DFT results

- protonolysis reaction MoCl<sub>4</sub>(g) + PH<sub>3</sub>(g) → Mo(PH<sub>2</sub>)Cl<sub>3</sub>(g) + HCl(g): ωB97M-V//ωB97X-D3(BJ) (remark: this method missed its lab check on activation energies) activation enthalpy at 298 K (from separated reactants, triplet path) 93.6 kJ/mol
- MgZnO2 (Pmc21) with W on 6.25% of the Zn sites (1.3×10²¹ cm⁻³), ordered alloy, periodic array of neutral dopants, at the undoped r2SCAN lattice, site symmetry 1, no spin-orbit coupling: HSE06 on r2SCAN geometries (remark: not checked against measurements; another form is close in energy, and other methods may prefer it) band velocity relative to the undoped band's (corrected for the array's band folding, conduction band, at the level that one electron per dopant would reach) 0.76, spectral weight kept by the unfolded band (conduction band, at the level that one electron per dopant would reach) 66 %, share of the band on W (conduction band, at the level that one electron per dopant would reach) 21 %, share of the band on the replaced atom before doping (conduction band, at the level that one electron per dopant would reach) 1.9 %
- hydroxyl-terminated hexagonal La<sub>2</sub>O<sub>3</sub>(0001) with a surface OH density of 10.0 nm⁻², surface O atom (bonded to 2 La, and to Si of the adsorbate; 0.1 Å above the adsorbate-free surface's top heavy atom) beside reacted SiHCl3 (split into Cl2HSi (on O) and Cl (on La)), coverage 0.83 per nm²: r2SCAN+rVV10 (remark: one of several forms of this termination; the surface is metastable, as it has a lower form; other products may be lower) shortest bond length O-La 2.49 Å, longest bond length O-La 2.69 Å, bond length O-Si (to the adsorbate) 1.58 Å
- amorphous mixed oxide of indium, gallium and zinc in the atomic proportions 1:1:2, Ga atom (bonded to 4 O; 2.69 Å from the defect) at interstitial H (charge -1; as a hydroxyl; nearest metals Zn at 2.5 Å, Ga at 2.5 Å, Zn at 2.6 Å, Ga at 2.7 Å and Zn at 2.8 Å): LAK on r2SCAN geometries (remark: such values missed their lab check; a learned potential made the glass; metals trap two of the electrons, and in HSE06 such forms are almost never as stable as charge +1; includes a lasting rearrangement of the glass) quadrupole coupling C_Q of ⁷¹Ga 22.2 MHz
- amorphous Ga-Zn oxide (Ga:Zn = 5:1), Ga atom (bonded to 5 O; to 4 O without the defect; 3.50 Å from the defect) at an O vacancy holding one H (charge -1; as H on metal; the missing O was bonded to 2 Ga and 1 Zn; nearest metals Ga at 1.4 Å, Ga at 1.8 Å, Zn at 2.8 Å, Ga at 3.2 Å and Ga at 3.3 Å): r2SCAN meta-GGA (remark: such values missed their lab check; a learned potential made the glass; metals trap two of the electrons) quadrupole coupling C_Q of ⁷¹Ga 12.8 MHz, field-gradient asymmetry η 0.23
- Gd-doped tetragonal (P42/nmc) HfO<sub>2</sub> with Gd on 12.5% of cation sites and compensating vacancies on 3.12% of O sites, clamped to the polar phase's (111) plane at 0% biaxial strain, in its own lowest orientation, one quasi-random Hf28Gd4O62 cell: DFT (PBEsol) (remark: not checked against measurements; the tetragonal cell is distorted, and is tetragonal only on average) shortest edge of the pseudocubic cell 5.122 Å, middle edge of the pseudocubic cell 5.124 Å, longest edge of the pseudocubic cell 5.126 Å
- the aqueous cleavage of the Ge-H bond of GeH2(SiH3)-H (a cluster model of SiGe) by HF with H3O⁺, 3 further explicit waters, etchant at 1 mol/L, its parts already together, direct path with no adduct: ωB97M-V/C-PCM//B3LYP-D4 (remark: this method missed its lab check) Gibbs energy of the reactant complex relative to the separated reactants (25 °C) 46.7 kJ/mol, Gibbs energy of the transition state relative to the separated reactants (Ge-F forms, Ge-H breaks and 3 H transfers, 25 °C) 142.9 kJ/mol, Gibbs energy of the product complex relative to the separated reactants (25 °C) 18.7 kJ/mol
- C [Fd-3m], Re on C's site, charge 0, spin 1/2, about D2d symmetry, nucleus: Re with 12 C at 1.85 to 2.60 Å, part of the defect and with the most spin: r2SCAN on HSE06 geometries (remark: transition-metal guests' couplings missed their lab check; the orbital term is left out, and may be large) axial ¹⁸⁷Re hyperfine coupling b (A∥ = a + 2b) 174 MHz
- reaction Ir(C2H4)2(Cp)* → Ir(C2H4)2* + (Cp)* on Ir(100): harmonic transition-state theory on r2SCAN+rVV10//rev-vdW-DF2 (remark: the same calculation in rev-vdW-DF2 missed its lab check on barriers; DFT didn't follow the whole path) log10 of the forward rate constant in s⁻¹ (200 °C) 10.4, log10 of the forward rate constant in s⁻¹ (300 °C) 10.7, log10 of the forward rate constant in s⁻¹ (400 °C) 10.9, log10 of the reaction probability per collision from the gas (300 °C) 0.0
- Ge(100)-(2×1), with one OH and one H on each dimer, and every OH on the same side of the row, etch step (*Ge)2(*GeH)Ge(OH) + HF(g) → (*Ge)2(*GeH)GeF + H2O(g) (HF replacing OH), at the Ge that starts bonded to O at 1.80, Ge at 2.44, Ge at 2.45 and Ge at 2.52 Å, whose 1.80 Å bond breaks, 1.28 nm² cell: transition-state theory on HSE06-D3(BJ)//r2SCAN+rVV10 (remark: r2SCAN+rVV10 missed its lab check on barriers) log10 of the rate of crossing the barrier in s⁻¹ (from the gas at 1 Torr, per free site, 250 °C) 2.2, log10 of the rate of crossing the barrier in s⁻¹ (from the gas at 1 Torr, per free site, 600 °C) 2.1, log10 of the rate constant of crossing the barrier in s⁻¹ (from the adsorbed state, 25 °C) 1.0, log10 of the rate constant of crossing the barrier in s⁻¹ (from the adsorbed state, 250 °C) 5.7, log10 of the rate constant of crossing the barrier in s⁻¹ (from the adsorbed state, 600 °C) 8.2
- Br-terminated Si(100)-(2×1) (one Br per dimer atom), surface Si atom (bonded to 3 Si, and to O of the adsorbate; 2.1 Å below the adsorbate-free surface's top heavy atom) beside reacted MoO2Cl2 (turned into BrCl2MoO2 (with Br from the slab, on Si)), coverage 0.85 per nm²: r2SCAN ΔSCF on r2SCAN+rVV10 geometries (remark: its lab check passed, but had no case like this; other products may be lower) core-level Si 2p3/2 binding energy (from the vacuum level of the adsorbate-free surface, calibrated to one measured line) 105.48 eV, core-level Si 2p3/2 binding-energy shift (relative to the substrate's own line) 0.79 eV, initial-state part of the Si 2p3/2 shift (relative to the substrate's own line) 0.55 eV, final-state (screening) part of the Si 2p3/2 shift (relative to the substrate's own line) 0.24 eV
- aqueous [Ti(C<sub>2</sub>H<sub>8</sub>O<sub>7</sub>P<sub>2</sub>)(OH)<sub>2</sub>(H<sub>2</sub>O)<sub>2</sub>]²⁺ ion, octahedral, singlet, ligand bound by 2 phosphoryl O, protonated at alcohol O and phosphoryl O ×4; ligand, in any protonation state: 1-hydroxyethane-1,1-diphosphonate: B3LYP-D4/C-PCM with 12 explicit outer waters (remark: a species often fell apart among outer waters) mean bond length from Ti to the ligand's phosphoryl O 2.060 Å, mean bond length from Ti to hydroxide 1.809 Å, mean bond length from Ti to water 2.070 Å, number of hydrogen bonds donated to the outer waters 9, number of hydrogen bonds accepted from the outer waters 3
- H-covered diamond(111), neutral N atom on C's site, 0.88 nm² cell: r2SCAN+rVV10 (remark: this method missed its lab check; a carrier lies partly on the slab's underside; a state is metallic, and so sensitive to the k-mesh; may include the trapping of the dopant's carrier) segregation energy from the eighth atomic layer to the top atomic layer (negative if favourable) -0.54 eV, segregation energy from the eighth atomic layer to the fourth atomic layer (negative if favourable) -0.04 eV, segregation energy from the eighth atomic layer to the top atomic layer, with that site's H gone to the gas as ½ H2 (negative if favourable) -2.82 eV
- cubic yttrium oxide, N–N complex (N<sub>O</sub>–N<sub>O</sub>), charge +1, spin 1/2, about C2 symmetry, nucleus: O with 4 Y at 2.21 to 2.34 Å, 3.07 Å from the atom with the most spin, mean of 2 alike: DD-PBE0 on HSE06 geometries isotropic ¹⁷O hyperfine coupling a 0.63 MHz, axial ¹⁷O hyperfine coupling b (A∥ = a + 2b) -0.18 MHz, quadrupole coupling eQVzz/h of ¹⁷O 0.57 MHz, net spin on the atom (in its Voronoi cell) -0.001 electrons
- protonolysis reaction AlH<sub>2</sub>(CH<sub>3</sub>)(g) + H<sub>2</sub>(g) → AlH<sub>3</sub>(g) + CH<sub>4</sub>(g): r2SCAN-D4//ωB97X-D3(BJ) (remark: the same calculation in ωB97M-V missed its lab check on activation energies) activation enthalpy at 298 K (from separated reactants, singlet path) 87.8 kJ/mol
- interfacial W in the Cu(111)/Ta-TaN(0001) coincidence interface (Ta-terminated TaN, WC structure type), one solute atom per 0.66 nm², matched at 4:3 surface cells, rotated by 30°, TaN strained by -0.6% and -0.6%: RPBE (remark: not checked against measurements; an idealized interface, with no sites tried inside the TaN) segregation energy from a substitutional site in bulk Cu (negative if bound) (most stable site) -1.10 eV